Q: What does ωB97X-D3(BJ) give for the gas-phase ligand-exchange reaction NiCl₂ + SiH₂Cl₂ → NiHCl + SiHCl₃?
A: The Ni-H distance (new bond in the first product) is 1.52 Å, the Ni-H Mayer bond order (new bond in the first product) is 0.96, the Hirshfeld charge on the Ni in the first product is 0.42 e, the Si-Cl distance (new bond in the second product) is 2.03 Å, the Si-Cl Mayer bond order (new bond in the second product) is 1.22 and the Hirshfeld charge on the Si in the second product is 0.35 e.